First-principles data

PbGeO₃(101̄1) surface [R3̄]
functional: r²SCAN
ionization potential (IP): 6.0 eV